We ran r2SCAN on Zr_Si near the o-Hf<sub>0.5</sub>Zr<sub>0.5</sub>O<sub>2</sub>(100)/a-SiO<sub>2</sub> interface (1.1 Å from interface 1 in a-SiO<sub>2</sub>, coordinated by 4 O) (remark: one site in one model; involves a charge at which the stack's own anions bond to each other; the same calculation in HSE06 missed its lab check) and found that its E<sub>t</sub> − E<sub>V</sub> (+2/0, o-Hf<sub>0.5</sub>Zr<sub>0.5</sub>O<sub>2</sub>) is 0.50 eV.